Calculated properties

* the reaction CH2CNCH2* → CH2CN* + CH2* on Si-terminated IrSi(011) (axes b < a < c): optB88-vdW//rev-vdW-DF2 (remark: the same calculation in rev-vdW-DF2 missed its lab check) transition-state energy relative to the adsorbed reactant 0.77 eV
* reaction AlH(N(CH3)3)* → Al(N(CH3)3)* + H* on Al-terminated γ-TiAl(110): harmonic transition-state theory on RPBE//rev-vdW-DF2 log10 kf(200 °C) in s⁻¹ 10.4, log10 kf(300 °C) in s⁻¹ 10.9, log10 kf(400 °C) in s⁻¹ 11.3, log10 of the reverse reaction rate per site in s⁻¹ at unit coverages and 300 °C 8.3